compound & space group & system & theory & remark & result \\
\hline
Sc2S2Se & R-3m & - & SCAN+rVV10 & - & hole mass (harmonic mean over directions) 0.942 m_e \\
Sb2S3 & R-3c & - & DFT-PBEsol & doubtful: it relaxed to a cell whose proportions differ from the given one's by over 8% & hole mass (harmonic mean over directions) 0.250 m_e \\
Ag2CdSiSTe3 & Cm & - & DFT-r2SCAN & - & hole mass (harmonic mean over directions) 0.533 m_e \\
tetragonal LaVO4 & I41/amd & +2% uniaxial strain along [100] & SOGGA & doubtful & hole mass (harmonic mean over directions) 1.451 m_e \\
orthorhombic LaTaO4 & - & under +2.25% shear between [001] and [100] & HLE17 & doubtful & hole mass (harmonic mean over directions) 3.139 m_e \\
ScIn2Ga2N5 & Immm & - & DFT-PBEsol & - & hole mass (harmonic mean over directions) 0.507 m_e; shear modulus (Hill average) 94.36 GPa; Young's modulus (Hill average) 244.7 GPa; Poisson's ratio (Hill average) 0.297; longitudinal speed of sound in a polycrystal 6.714 km/s \\
BaLuO6I & P312 & - & DFT-HSE06 & doubtful & hole mass (harmonic mean over directions) 1.541 m_e \\
La3Y2LuO9 & P3m1 & - & DFT-r2SCAN & doubtful & hole mass (harmonic mean over directions) 4.937 m_e \\